stannite Cu₂CdGeTe₄ was studied in r²SCAN+rVV10, where its rms displacement along one axis at 298 K (Cu) equals 0.135 Å, its rms displacement along one axis at 298 K (Cd) equals 0.136 Å, its rms displacement along one axis at 298 K (Ge) equals 0.104 Å and its rms displacement along one axis at 298 K (Te) equals 0.110 Å. strontium tantalum oxynitride [Cc] was studied in r²SCAN, where its strongest infrared line equals 712 cm-1, its strongest infrared line's intensity equals 1859 km/mol, its total infrared intensity equals 10179 km/mol and its highest polar longitudinal frequency equals 1017 cm-1.